Simulation summary

According to r2SCAN meta-GGA, Sc₄BBr₃Cl₂ in #12 has a per-atom electron population of the occupied Sc(3d) states of 1.7, a mean energy of the filled scandium 3d states measured from the Fermi level of -2.70 eV, a per-atom electron population of the occupied B(2p) states of 2.8, a mean energy of the filled boron 2p states measured from the Fermi level of -1.84 eV, a per-atom electron population of the occupied Br(4p) states of 5.4 and a mean energy of the filled bromine 4p states measured from the Fermi level of -5.54 eV.
At the r2SCAN meta-GGA level, Ca₂Pd₅Sn in #107 shows a per-atom electron population of the occupied Pd(4d) states of 9.5, a mean energy of the filled palladium 4d states measured from the Fermi level of -2.76 eV, a per-atom electron population of the occupied Sn(5s) states of 1.4, a mean energy of the filled tin 5s states measured from the Fermi level of -7.99 eV, a per-atom electron population of the occupied Sn(5p) states of 3.1 and a mean energy of the filled tin 5p states measured from the Fermi level of -3.13 eV.
According to r2SCAN meta-GGA, HfNiPd in #38 has a per-atom electron population of the occupied Hf(5d) states of 3.0, a mean energy of the filled hafnium 5d states measured from the Fermi level of -2.94 eV, a per-atom electron population of the occupied Ni(3d) states of 8.9, a mean energy of the filled nickel 3d states measured from the Fermi level of -1.83 eV, a per-atom electron population of the occupied Pd(4d) states of 9.2 and a mean energy of the filled palladium 4d states measured from the Fermi level of -4.03 eV.
At the r2SCAN meta-GGA level, PtInF₇ in #14 shows a per-atom electron population of the occupied F(2p) states of 5.5 and a F 2p-band center vs. VBM (occupied states) of -3.40 eV.
At the r2SCAN meta-GGA level, Zr2Fe3Ni4 in C2/m shows a per-atom electron population of the occupied Zr(4d) states of 3.2, a mean energy of the filled zirconium 4d states measured from the Fermi level of -2.56 eV, a per-atom electron population of the occupied Fe(3d) states of 6.8, a mean energy of the filled iron 3d states measured from the Fermi level of -2.72 eV, a per-atom electron population of the occupied Ni(3d) states of 8.8 and a mean energy of the filled nickel 3d states measured from the Fermi level of -2.12 eV.
According to r2SCAN meta-GGA, Rb2Co2PdS4 in C2/m has a per-atom electron population of the occupied S(3p) states of 4.7 and a S 3p-band center vs. VBM (occupied states) of -3.80 eV.
According to r2SCAN meta-GGA, PdCu₄Al₅ in #123 has a per-atom electron population of the occupied Pd(4d) states of 9.4, a mean energy of the filled palladium 4d states measured from the Fermi level of -4.53 eV, a per-atom electron population of the occupied Cu(3d) states of 9.7, a mean energy of the filled copper 3d states measured from the Fermi level of -4.45 eV, a per-atom electron population of the occupied Al(3p) states of 2.5 and a mean energy of the filled aluminum 3p states measured from the Fermi level of -4.76 eV.
At the r2SCAN+rVV10 level, KSrPTe4 in P21/m shows a per-atom electron population of the occupied K(3p) states of 6.0, a K 3p-band center vs. VBM (occupied states) of -14.04 eV, a per-atom electron population of the occupied P(3p) states of 3.2, a P 3p-band center vs. VBM (occupied states) of -5.54 eV, a per-atom electron population of the occupied Te(5s) states of 1.8 and a Te 5s-band center vs. VBM (occupied states) of -10.29 eV.